{"compound": "RuAl/Hf0.5Zr0.5O2/RuAl capacitor (polar Pca2_1 (001) film, (110) electrodes, short-circuited)", "system": "8 cation planes thick, ordered alloy, CsCl-type RuAl strained to fit the film, abrupt single-domain model, polarization counted from cubic fluorite, with 1/2 O added and 1/2 H added for each outermost cation at its top interface, polarized toward the top interface", "method": "TASK on r2SCAN+rVV10 geometries", "remark": "not checked against measurements", "shift of the top interface's electron barrier from the stoichiometric interface's [eV]": 0.13}
{"compound": "(001)-oriented polar orthorhombic Hf0.5Zr0.5O2 (space group Pca2_1) between short-circuited titanium-terminated TiN(111) electrodes", "system": "8 cation planes thick, ordered alloy, rock-salt TiN strained to fit the film, abrupt single-domain model, polarization counted from cubic fluorite, with Nb in place of all the outermost cations and 1/2 O added for each outermost cation at its top interface, polarized toward the top interface", "method": "RPBE on r2SCAN+rVV10 geometries", "remark": "not checked against measurements; the reference film became distorted at an interface", "shift of the top interface's electron barrier from the stoichiometric interface's [eV]": 0.87}